Calculated properties

Y3RuAu2 in P4/mmm, neutral Au vacancy, 24-atom cell by r2SCAN meta-GGA -> DOS within ~0.4 eV of EF 0.561 states/eV per atom
Pb7S5Se2 in C2/m, no. 12, indium-for-lead substitution (site 1 of 4), site fraction 1/21 by r2SCAN meta-GGA -> cell parameter a 7.386 angstrom, lattice parameter b 4.268 angstrom, c 24.26 angstrom, average of the 6 shortest interatomic distances from the doping site 2.764 angstrom, atomic volume change ΔΩ/Ω0 -0.944 %
Co2Mn3O8 in C2/m, no. 12, neutral manganese on the cobalt site, simulation box of 26 atoms by HSE06 hybrid DFT -> computed largest spacing between adjacent energy levels near the Fermi level 2.089 eV, computed energy separation between the highest filled and lowest empty states 2.089 eV, total spin moment ms of the cell 4 Bohr magnetons, maximum site-projected spin moment 4.192 Bohr magnetons
Ru4Zn2SnGe in P4/mmm, Pb substituting for Sn, 1 in 4 by BEEF-vdW -> DOS within ~0.4 eV of EF 0.936 states/eV per atom
CoPd2Al3 (110) surface in P4/mmm, no. 123, 8.2 Å thick by DFT (PBEsol) -> net magnetization 0.05 μB/atom
Ba2HgAsSb (010) surface in P2_1/m, no. 11, 7.1 Å thick by HLE16 -> conduction band minimum below the vacuum level 3.36 eV
RuRh2Ga3 (101) surface in P4/mmm, no. 123, 8.5 Å thick by HSE06 hybrid DFT -> DOS within ~0.2 eV of EF 0.329 states/eV per atom
Cu5Zn2Al, thin film exposing the (100) face, t_film ≈ 7 Å, surface ∥ parent {110}_tet, In replacing the outermost Al by HISS -> computed energy gap 0.00 eV
CoBiS2 in C2/m, no. 12 by PET-OMat-S (machine-learned potential) -> arithmetic mean of the Voigt and Reuss shear moduli 21.65 GPa, Young's modulus (Voigt–Reuss–Hill average) 59.82 GPa, Voigt-Reuss-Hill Poisson ratio ν_VRH 0.382, longitudinal wave velocity of the polycrystalline aggregate 4.069 km s⁻¹, transverse wave speed cT in a polycrystalline solid 1.780 km s⁻¹, θD^el 219.8 K
Pd5Cu5B2 in F-43m, no. 216, neutral oxygen interstitial, simulation box of 24 atoms by r2SCAN meta-GGA -> DOS within ~0.4 eV of EF 0.325 states/eV per atom
Cd5S3SeTe in Imm2, (100) surface, 4.3 Å film by HSE06 hybrid DFT -> conduction band minimum below the vacuum level 3.41 eV
Sc6MnAs2, (10-10) film, about 12 Å thick (on the ordered crystal's own axes), with Ti for the outermost Sc by r2SCAN meta-GGA -> DOS within ~0.2 eV of EF 0.494 states/eV per atom, electron spin polarization in an energy window around EF 8.07 %, maximum site-projected spin moment 2.578 Bohr magnetons